First-principles data

SnP3 (tin triphosphide) [No. 166] (element: Sn) was studied in r²SCAN+rVV10, harmonic, where its root-mean-square displacement of Sn along one axis at 298 K by r2SCAN equals 0.092 Å.